trigonal In<sub>2</sub>GaSb<sub>2</sub>As (space group P3m1) by optB86b-vdW => ΔE<sub>f</sub> -0.06 eV/atom
WReSe4 (space group P-6m2), at 3 GPa by PBE+D3(BJ) => theoretical energy band gap 0.00 eV
cubic TiSnPb<sub>2</sub>O<sub>6</sub> (space group Fm-3m) by HSE06 hybrid DFT => theoretical energy band gap 4.23 eV
cubic SrGeCrNbO<sub>6</sub> (space group F-43m), on the lattice of SrSnCrNbO6 by DFT (PBE) => average nearest-neighbor distance 2.146 Å, average of the 12 shortest interatomic distances from the Ge site 2.808 Å